First-principles data

With PBE, we obtain for InPN2 (P3m1) a DOS within ~0.2 eV of EF of 0.218 states/eV per atom and an average vF of 4.810 10⁵ m/s.

With r2SCAN+SOC, we obtain for monoclinic WGeTi (C2/m) a DOS within ~0.2 eV of EF of 0.342 states/eV per atom.

Calculations on orthorhombic TaV₂CN₂ (Amm2) ((001)-plane biaxial strain: -2.4%) with r2SCAN+rVV10 yield a DOS within ~0.2 eV of EF of 0.559 states/eV per atom.

Calculations on tetragonal Fe₂CoNi (P4/mmm) ((001)-plane biaxial strain: -1%) with PBEsol yield a DOS within ~0.2 eV of EF of 1.217 states/eV per atom, an average vF of 2.342 10⁵ m/s, a spin polarization near EF of -76.01 %, a maximum local spin moment of 2.667 μ_B, an energy relative to the unstrained structure of 0.962 meV/atom and a mean biaxial stress (tension positive) of -1.253 GPa.

With LAK, we obtain for orthorhombic Sb₂RuFeO₆ (Pmm2) (remark: doubtful) a DOS within ~0.2 eV of EF of 0.315 states/eV per atom, a spin polarization near EF of -75.65 % and a maximum local spin moment of 3.750 μ_B.

With PW91, we obtain for body-centered cubic Ta a DOS within ~0.2 eV of EF of 1.363 states/eV per atom and an average vF of 5.889 10⁵ m/s.

With WC, we obtain for C15 ScAl₂ (Fd3̄m) ((001)-plane biaxial strain: +4.5%) a DOS within ~0.2 eV of EF of 0.635 states/eV per atom, an energy relative to the unstrained structure of 44.58 meV/atom and a mean biaxial stress (tension positive) of 8.028 GPa.

With SCAN, we obtain for tetragonal K₂TiMoO₆ (P4/mmm) a DOS within ~0.2 eV of EF of 0.092 states/eV per atom.

Calculations on FePt2 (I4/mmm) (on the lattice of FeNi2) with PBE yield a DOS within ~0.2 eV of EF of 1.002 states/eV per atom, an average vF of 4.565 10⁵ m/s, a spin polarization near EF of 25.84 % and a maximum local spin moment of 1.861 μ_B.

With r2SCAN, we obtain for black As ([001] axis strained uniaxially by +3%) a DOS within ~0.2 eV of EF of 0.036 states/eV per atom.

With PBE, we obtain for tetragonal MnFePt₆ (P4/mmm) a DOS within ~0.2 eV of EF of 0.847 states/eV per atom, a spin polarization near EF of 1.00 % and a maximum local spin moment of 3.821 μ_B.

Calculations on orthorhombic Fe₂PtCo (Pmmm) with PBE yield a DOS within ~0.2 eV of EF of 1.083 states/eV per atom, an average vF of 2.799 10⁵ m/s, a spin polarization near EF of -68.51 % and a maximum local spin moment of 2.806 μ_B.

Calculations on trigonal LaSc₂N₃ (P3̄m1) (in the unit cell of YSc₂N₃) with PBEsol (remark: doubtful) yield a DOS within ~0.2 eV of EF of 0.061 states/eV per atom.

With PBEsol, we obtain for cubic HgAg₃ (Pm3̄m) a DOS within ~0.2 eV of EF of 0.252 states/eV per atom and an average vF of 13.26 10⁵ m/s.

Calculations on Hf3TiN2 (Amm2) (-1.2% uniaxial strain along [001]) with PBE yield a DOS within ~0.2 eV of EF of 0.438 states/eV per atom, an energy relative to the unstrained structure of 2.059 meV/atom and a stress along the uniaxial loading direction (positive for tension) of -3.779 GPa.

With TPSS, we obtain for orthorhombic NbMo (Cmmm) a DOS within ~0.2 eV of EF of 0.631 states/eV per atom and an average vF of 7.557 10⁵ m/s.

Calculations on hexagonal NbP (P6̄m2) ((101̄0)-plane biaxial strain: -0.75%) with r2SCAN yield a DOS within ~0.2 eV of EF of 0.247 states/eV per atom, an average vF of 3.415 10⁵ m/s, an energy relative to the unstrained structure of 2.334 meV/atom and a mean biaxial stress (tension positive) of -2.882 GPa.

Calculations on tetragonal SrCaCd₂O₄ (P4/mmm) with PBEsol yield a DOS within ~0.2 eV of EF of 0.100 states/eV per atom.

With r2SCAN+SOC, we obtain for W2MoSi6 (C2/m) a DOS within ~0.2 eV of EF of 0.071 states/eV per atom.

With PBEsol, we obtain for a 2D form of CrNbSe₄ (biaxial strain ε∥ = -1.2%) a DOS within ~0.2 eV of EF of 0.453 states/eV per atom, a spin polarization near EF of 6.78 %, a maximum local spin moment of 2.207 μ_B, an energy relative to the unstrained structure of 2.934 meV/atom and an average in-plane stress (tensile positive) of -1.029 N/m.

With PBE+SOC, we obtain for B2 ZrCu ((001)-plane biaxial strain: +0.75%) a DOS within ~0.2 eV of EF of 1.396 states/eV per atom and an average vF of 2.939 10⁵ m/s.

Calculations on monoclinic Sr₃Zr₃Co₂Ni₂ (Cm) ((100) plane strained biaxially by +1%, remaining dimensions unchanged) with PBEsol yield a DOS within ~0.2 eV of EF of 0.977 states/eV per atom, an energy relative to the unstrained structure of 1.212 meV/atom and a mean biaxial stress (tension positive) of 1.004 GPa.

With r2SCAN+rVV10, we obtain for TiMoTe4 (P-6m2) (on the lattice of WMoTe4) a DOS within ~0.2 eV of EF of 0.297 states/eV per atom.

With PBE, we obtain for monoclinic Pb₃Hg₂Te₅ (C2/m) a DOS within ~0.2 eV of EF of 0.273 states/eV per atom.